Simulation summary

Calculations on Hf on Mo's site beside a vacancy of S in free-standing monolayer 2H-MoS2 with r2SCAN+rVV10 (remark: not checked against measurements) yield a binding energy (positive if they attract) (between neutral defects) of 0.27 eV.